Calculated properties

Ti5In4 (I4/mmm) by r²SCAN → theoretical bandgap energy 0.0 eV
CrMoN4W2 (P-62m) by BEEF-vdW (remark: doubtful: it includes the strain energy of another functional's geometry) → E_form -0.2 eV/atom